Crystal	Symmetry	Theory	Remark	Calculated direct gap Eg,dir [eV]
BaHfIrAl	F-43m	vdW-DF3-opt1	doubtful: the gap is so narrow that the bands may be crossed or inverted	0.685